Formula; Symmetry; System; Method; Molecular adsorption energy of H2S with the functional used [eV]
In7P8Tl; No. 216; (110) surface plane; r2SCAN+rVV10; -0.87